Computed values

Task: estimate the rev-vdW-DF2 result for CH$_{3}$C(CH)O/Ru(10$\bar{1}$5).
Answer: d$_{min}$(C–Ru), adsorbate C to surface Ru 2.08 Å, d$_{min}$(O–Ru), adsorbate O to surface Ru 2.07 Å, C–H bond distance in the adsorbate 1.10 Å, longest carbon-carbon bond length in the adsorbate 1.50 Å and C–O bond distance in the adsorbate 1.35 Å